First-principles data

Task: estimate the r²SCAN result for rhombohedral PbMgF₆ in R3̄.
Answer: ion-clamped dielectric constant 2.36

Q: What does r²SCAN give for tetragonal BaSrNi₄P₄ in P4/mmm?
A: The atomic volume is 17.6 Å3/atom.

Task: estimate the r²SCAN result for orthorhombic Ca(N₃)₂ in Fddd (gap: own, wavelength: 589, thickness: 500).
Answer: computed absorption onset relative to the band gap 0.56 eV, computed Kane energy parameter of the lowest vertical band-to-band transition 0.01 eV, polarization anisotropy of the absorption onset 0.13 eV, linear absorption coefficient at a wavelength of 589 nm 0.00 per μm, theoretical maximum solar cell efficiency for a film 500 nm thick 0.0 % and refractive index n (λ = 589 nm) 2.09

Q: What does r2SCAN+rVV10 give for orthorhombic Na₄O(NO₂)₂ in Fmmm?
A: The ρ_calc is 2.24 g/cm3, the formation energy ΔEcp relative to the most competing phases is 72 meV per atom and the E_coh is 3.63 eV per atom.